DFT results

Task: estimate the PBEsol on HSE06 geometries result for Si on C's site (charge +1; spin moment 1 μB; 1.2 Å into the 4H-SiC from the interface at the Si face (0001) of 4H-SiC; nearest its centre are Si at 0.0 Å, Si at 2.2 Å and Si at 2.2 Å) in a stack of SiO$_{2}$ on polar 4H-SiC surfaces (remark: atoms' shifts narrowly missed their lab check; one small model of the interface).
Answer: defect-induced initial-state O 1s core-level shift for one atom 3.3 Å from the defect center 0.35 eV

Q: What does PBEsol on HSE06 geometries give for a Si dangling bond (backed by three Si, a model of the Pb1 centre) (charge -1; 0.3 Å into the Si from the interface; nearest its centre are Si at 0.0 Å, Si at 2.3 Å and Si at 2.4 Å) in a stack of nitrided SiO2 on Si(001) (remark: atoms' shifts narrowly missed their lab check; one small model of the interface)?
A: The defect-induced initial-state O 1s core-level shift for one atom 3.5 Å from the defect center is -0.52 eV, the defect-induced initial-state O 1s core-level shift for one atom 3.6 Å from the defect center is -0.54 eV, the defect-induced initial-state Si 2p core-level shift for one atom 3.8 Å from the defect center is -0.40 eV, the defect-induced Si 2p XPS binding energy shift in the initial-state approximation for the one atom of the lower-valued of 2 types located 3.9 Å from the center of the defect is -0.45 eV, the defect-induced Si 2p core-level binding energy shift (initial-state approximation, mean of 2 atoms at 3.9 Å from the defect centre, higher-valued of 2 groups there) is -0.37 eV and the defect-induced initial-state O 1s core-level shift for one atom 3.9 Å from the defect center is -0.31 eV.

Task: estimate the PBEsol on HSE06 geometries result for an O vacancy (charge 0; 3.1 Å into the amorphous SiO2 from the interface; nearest its centre are Si at 1.4 Å, Si at 1.4 Å and O at 2.2 Å) in a stack of amorphous HfO2 on amorphous SiO2 (remark: atoms' shifts narrowly missed their lab check; one small model of the interface).
Answer: change in O 1s binding energy on introducing the defect (initial-state model, single-atom value, highest among 3 kinds of site 2.6 Å from the defect centre) 0.13 eV, defect-induced initial-state O 1s core-level shift for one atom 2.7 Å from the defect center -0.06 eV, defect-induced initial-state O 1s core-level shift for one atom 3.0 Å from the defect center 0.07 eV, defect-induced initial-state Si 2p core-level shift for one atom 3.2 Å from the defect center 0.09 eV, defect-induced initial-state Si 2p core-level shift for one atom 3.3 Å from the defect center 0.00 eV and defect-induced O 1s XPS binding energy shift in the initial-state approximation for the one atom of the lower-valued of 2 types located 3.3 Å from the center of the defect 0.09 eV